Calculated properties

formula & space group & case & functional & result \\
\hline
NbZr$_3$O$_8$ (niobium zirconium oxide) & #139 & at 6 gigapascals & DFT-LDA & density of states within about 0.4 eV of the Fermi level 0.329 states/eV per atom \\
HfCo$_5$NiGe$_6$ (hafnium cobalt nickel germanide) & #35 & - & GGA-PBEsol & density of states within about 0.4 eV of the Fermi level 0.711 states/eV per atom; spin polarisation near the Fermi level 1.44 %; largest spin moment on one atom 0.167 μB \\